r2SCAN+rVV10 run on BuOH adsorbed on amorphous SiO2 with 4.1 OH per nm², coverage 0.69 per nm², intact (remark: one small patch, and a learned potential made the glass; the surface is metastable, as it has a lower form) finished: shortest H···O hydrogen-bond distance (surface O-H donor) = 1.59 angstrom, maximum change in C–O bond length upon adsorption = 0.018 angstrom, maximum change in O–H bond length upon adsorption = 0.012 angstrom